First-principles data

| crystal | symmetry | system | method | lowest optical phonon at the zone centre (negative if imaginary) [cm⁻¹] |
|---|---|---|---|---|
| Sc2SeSn | R-3m | constrained to the Sc2GeSe lattice | r²SCAN | 154.4 |